DFT results

ordered Hf₀.₅Zr₀.₅SnSe₄, atomically thin sheet / DFT-LDA / density of states within about 0.2 eV of the Fermi level: 0.233 states/eV per atom
orthorhombic hafnium zirconium nitride (HfZr₂N₃) (Immm), +2% biaxial strain in the (100) plane / DFT (r2SCAN) / density of states within about 0.2 eV of the Fermi level: 0.320 states/eV per atom / energy relative to the unstrained cell: 15.10 meV/atom / mean in-plane stress, positive in tension: 9.688 GPa
orthorhombic AuAg₂In₃ intermetallic (Amm2), +2% uniaxial strain along [100], other dimensions held / DFT (PBE) / density of states within about 0.2 eV of the Fermi level: 0.286 states/eV per atom
orthorhombic InSbTe₃ (Immm) / DFT (PBEsol) (remark: doubtful) / density of states within about 0.2 eV of the Fermi level: 0.403 states/eV per atom